{"compound": "ClF3* on hexagonal La2O3(0001) hydroxylated to 10.0 OH per nm²", "system": "undissociated, 0.83 molecules/nm²", "method": "r²SCAN+rVV10", "remark": "one of several forms of this termination; the surface is metastable, as it has a lower form; at best metastable, as a reacted form is lower in r2SCAN+rVV10", "shortest bond from adsorbate F to surface La [Å]": 2.61, "shortest bond from adsorbate Cl to surface O [Å]": 1.78, "shortest hydrogen bond (O-H···F, from the surface's H to the acceptor) [Å]": 2.08, "largest change in Cl-F bond length on adsorption [Å]": 0.247}